Simulation summary

Hf4ON (P21/c) was studied in r²SCAN, where its Hf 5d electron count per atom (filled states) equals 2.8, its barycentre of the filled part of the Hf 5d band referenced to the Fermi energy equals -2.23 eV, its O 2p electron count per atom (filled states) equals 4.8, its barycentre of the filled part of the O 2p band referenced to the Fermi energy equals -7.37 eV, its N 2p electron count per atom (filled states) equals 4.1 and its barycentre of the filled part of the N 2p band referenced to the Fermi energy equals -5.27 eV.

Within r2SCAN+U, MnSnO3 (R-3c) is found to have an O 2p electron count per atom (filled states) of 5.1 and an occupied O 2p band centre relative to the VBM of -3.02 eV.

Within r²SCAN, niobium ruthenium silicide (NbRuSi) (Pnma) is found to have a Nb 4d electron count per atom (filled states) of 4.2, a barycentre of the filled part of the Nb 4d band referenced to the Fermi energy of -2.59 eV, a Ru 4d electron count per atom (filled states) of 7.4, a barycentre of the filled part of the Ru 4d band referenced to the Fermi energy of -2.87 eV, a Si 3p electron count per atom (filled states) of 2.8 and a barycentre of the filled part of the Si 3p band referenced to the Fermi energy of -3.90 eV.

Within r²SCAN, K5ClF4 (R-3m) is found to have a K 3p electron count per atom (filled states) of 6.0, an occupied K 3p band centre relative to the VBM of -11.35 eV, a Cl 3p electron count per atom (filled states) of 5.8, an occupied Cl 3p band centre relative to the VBM of -0.74 eV, a F 2p electron count per atom (filled states) of 5.8 and an occupied F 2p band centre relative to the VBM of -1.87 eV.